Simulation summary

Formula, Case, Method, Remark, Direct multiphonon capture cross-section at 300 K (hole capture at charge 0) [cm²]
α-quartz GeO2, "Va_O, M_tot = 1 μ_B at q = +1, M_tot = 0 μ_B at q = 0, metastable state at q = +1", r2SCAN + one-dimensional multiphonon theory with HSE06 coupling, "one charge is never the lowest (negative U); from an extrapolated curve; such values missed their lab check badly, and real capture can be far faster", 2.3e-16